Relaxed structures from a DFT study of Ag on Bi's site in BiSbTe3 (P2/m)

They can include metastable forms and reference structures, such as a clean host or a free molecule. Learned potentials proposed many of the starting structures, and made any amorphous part.

A periodic cell (BiSbTe3), relaxed in DD-RSH-CAM:
{"group": "P-1", "cell": {"a": 11.487, "b": 12.325, "c": 13.77, "alpha": 70.12, "beta": 69.12, "gamma": 89.98}, "sites": [["Bi", "2i", 0.0404, 0.5618, 0.2422], ["Bi", "2i", 0.1595, 0.2382, 0.9578], ["Bi", "2i", 0.2405, 0.3619, 0.4422], ["Bi", "2i", 0.3595, 0.0381, 0.1578], ["Bi", "2i", 0.4404, 0.1619, 0.6422], ["Sb", "2i", 0.0376, 0.0629, 0.7455], ["Sb", "2i", 0.1625, 0.737, 0.4545], ["Sb", "2i", 0.2375, 0.8629, 0.9454], ["Sb", "2i", 0.3625, 0.537, 0.6546], ["Sb", "2i", 0.4376, 0.6631, 0.1454], ["Te", "1a", 0, 0, 0], ["Te", "1g", 0, 0.5, 0.5], ["Te", "2i", 0.062, 0.1396, 0.5066], ["Te", "2i", 0.0764, 0.6431, 0.9958], ["Te", "2i", 0.1234, 0.1568, 0.2042], ["Te", "2i", 0.138, 0.6605, 0.6934], ["Te", "2i", 0.1999, 0.8, 0.2], ["Te", "2i", 0.2, 0.3, 0.7], ["Te", "2i", 0.2621, 0.9395, 0.7066], ["Te", "2i", 0.2765, 0.4432, 0.1957], ["Te", "2i", 0.3236, 0.9568, 0.4042], ["Te", "2i", 0.338, 0.4605, 0.8934], ["Te", "2i", 0.3999, 0.1001, 0.9], ["Te", "2i", 0.4, 0.6, 0.4], ["Te", "2i", 0.4619, 0.7396, 0.9066], ["Te", "2i", 0.4765, 0.2432, 0.3958]]}

The host's own cell (2 Bi, 2 Sb and 6 Te atoms), relaxed in DD-RSH-CAM with the lattice held:
10
Lattice="0 -4.3389 0 -7.5259 0 0.0044 2.5098 0 -10.3928" pbc="T T T"
Sb 1.269 -2.169 -8.406
Bi -2.518 0 -8.365
Te -3.841 -2.169 -6.653
Te 0.074 0 -6.72
Te -1.175 -2.169 -3.735
Te -5.09 0 -3.668
Sb -6.285 -2.169 -1.982
Bi -2.498 0 -2.023
Te -3.763 -2.169 0.002
Te 0 0 0

A periodic cell (1 Ag, 9 Bi, 10 Sb and 30 Te atoms, charge -1, net moment 1 μB), relaxed in DD-RSH-CAM with forces of up to 0.13 eV/Å left:
50
Lattice="-7.5259 8.6777 0.0044 5.0161 4.3389 10.3884 2.5098 8.6777 -10.3928" pbc="T T T"
Sb 1.327 10.874 -8.399
Bi -2.521 13.083 -8.339
Te 0.133 8.673 -6.726
Te 3.73 10.798 -6.74
Te 0.087 13.026 -6.7
Te -3.809 15.202 -6.709
Te -1.216 6.517 -3.773
Te -1.236 10.84 -3.775
Te -1.214 15.17 -3.771
Te 2.419 8.692 -3.726
Te -5.133 13.025 -3.708
Te 2.412 13.004 -3.732
Bi -2.479 17.312 -2.068
Sb 1.243 6.5 -2.022
Bi -2.522 8.677 -2.038
Sb -6.31 10.864 -2.009
Sb 1.272 10.852 -2.022
Bi -2.542 12.934 -1.991
Bi 5.094 13.019 -1.993
Sb 1.257 15.128 -2.04
Te 0.016 4.327 -0.055
Te 3.736 15.176 -0.058
Te -3.83 6.572 0.031
Te -0.007 8.676 -0.022
Te -3.771 10.827 -0.009
Te 3.736 10.839 -0.039
Te 0.016 13.036 -0.045
Te -3.759 15.201 -0.029
Te -0.002 17.34 -0.008
Bi 2.461 4.291 2.03
Sb -1.269 6.588 2.031
Bi 2.501 8.681 2.024
Sb -1.262 10.826 2.031
Sb 6.364 10.861 1.986
Bi 2.527 13.027 2
Sb -1.24 15.202 1.994
Ag -4.955 8.656 2.102
Te -2.41 8.69 3.636
Te 1.2 6.498 3.744
Te 5.109 8.66 3.673
Te 1.23 10.855 3.747
Te -2.453 12.968 3.698
Te 1.203 15.17 3.743
Te 3.79 6.536 6.63
Te -3.705 10.848 6.604
Te -0.073 8.699 6.67
Te -0.098 13.025 6.666
Bi 2.462 8.726 8.382
Sb -1.259 10.846 8.359
Te -2.501 13.008 10.368

A periodic cell (1 Ag, 9 Bi, 10 Sb and 30 Te atoms, charge -2), relaxed in DD-RSH-CAM:
50
Lattice="-7.5259 8.6777 0.0044 5.0161 4.3389 10.3884 2.5098 8.6777 -10.3928" pbc="T T T"
Sb 1.311 10.877 -8.397
Bi -2.524 13.082 -8.393
Te 0.123 8.684 -6.751
Te 0.07 13.027 -6.751
Te -3.853 15.128 -6.701
Te 3.645 10.972 -6.617
Te -1.22 6.505 -3.77
Te -1.238 10.837 -3.78
Te -1.213 15.148 -3.751
Te 2.418 8.692 -3.748
Te -5.133 12.99 -3.706
Te 2.419 13.026 -3.701
Bi -2.49 17.306 -2.088
Sb 1.225 6.486 -2.041
Bi -2.52 8.678 -2.038
Sb -6.322 10.838 -2.045
Sb 1.269 10.86 -2.048
Bi -2.56 12.9 -1.962
Bi 5.135 13.029 -1.975
Sb 1.247 15.141 -2.043
Te 0.033 4.331 -0.07
Te 0.002 8.66 -0.052
Te 3.736 10.84 -0.061
Te 0.025 13.027 -0.071
Te 3.761 15.183 -0.057
Te -3.812 6.552 -0.03
Te -7.492 8.654 -0.006
Te -3.763 10.794 0.003
Te -3.762 15.184 -0.044
Te -0.02 17.357 -0.023
Sb -1.25 6.567 1.949
Sb -1.268 10.822 1.939
Sb 6.354 10.872 1.927
Bi 2.466 4.305 2.013
Bi 2.52 8.7 1.989
Bi 2.52 13.025 1.977
Sb -1.249 15.193 1.956
Ag -4.992 8.752 2.841
Te 5.107 8.638 3.636
Te -2.311 8.682 3.617
Te -2.43 12.951 3.641
Te 1.203 6.519 3.684
Te 1.246 10.863 3.697
Te 1.203 15.184 3.693
Te 3.812 6.508 6.629
Te -3.712 10.842 6.608
Te -0.064 8.701 6.682
Te -0.092 13.014 6.665
Bi 2.436 8.746 8.428
Sb -1.264 10.839 8.364
